{"compound": "H at an interstitial site in amorphous Sn-Zn oxide (Sn:Zn = 1:1 at. ratio)", "system": "E_F − E_CBM = 0, Δμ = 0 with respect to ½H2", "method": "hybrid DFT (HSE06)", "remark": "a learned potential made the glass; not checked against measurements", "standard deviation over samples of the formation energy at the most stable site (charge +1) [eV]": 0.10, "standard deviation over samples of the formation energy at the most stable site (charge -1, counting only the hydride at -1) [eV]": 0.17}